{"formula": "Nb3SbO10", "sg": "Cm, No. 8", "xc": "SevenNet-0 (machine-learned potential)", "volume [Å³ per atom]": 15}